Crystal	Case	Functional	Remark	¹³C isotropic hyperfine parameter a_iso [MHz]	Dipolar ¹³C hyperfine coupling constant T (A∥ = a_iso + 2T) [MHz]
4H-SiC	F(i)–O(i), 4H polytype, charge 0, spin 1/2, about Cs symmetry, nucleus: C with 4 Si at 1.89 to 1.91 Å, 2.79 Å from the atom with the most spin	r²SCAN on HSE06 geometries	this charge is never the stable one; in a test radical the isotropic part was over 25% off the all-electron value	68.7	8.78